DFT results

[hybrid DFT (HSE06)] NbCoCu4 [F-43m], +3% biaxial strain in the (001) plane, other dimensions held: calculated band gap = 0.00 eV
[TPSS] tetragonal Ru2PtAl3 [P4/mmm, tetragonal]: calculated band gap = 0.00 eV
[rev-vdW-DF2+SOC] trigonal H2Zn2O3 [P-3m1, trigonal]: calculated band gap = 1.57 eV
[HISS] Lu2Cu2SrPbSe6 [Amm2]: calculated band gap = 2.47 eV
[LAK] Nb2WSi3C6 [P3m1]: calculated band gap = 0.00 eV
[DFT (r2SCAN)] orthorhombic Pd4NiCuSn2 [Pmmm, orthorhombic]: calculated band gap = 0.00 eV
[TASK] monoclinic C8H6Se2 [P21/c, monoclinic]: calculated band gap = 2.99 eV
[hybrid DFT (HSE06)] triclinic AgAuGa2Se8 [P-1, triclinic]: calculated band gap = 0.00 eV
[N12-SX] Yb2O2Te [P-3m1], at 3 GPa (remark: 4f levels left out): calculated band gap = 1.14 eV
[DFT (PBEsol)] cubic Zr4Ni5Ag3Sn4 [P-43m, cubic]: calculated band gap = 0.00 eV
[hybrid DFT (HSE06)] cubic BeZn3Se4 [P-43m, cubic], -3% [001] uniaxial strain: calculated band gap = 2.87 eV
[DFT (r2SCAN)] Pb3Sn3Se4Te2 [C2/m], +6.75% shear strain between [010] and [001]: calculated band gap = 0.00 eV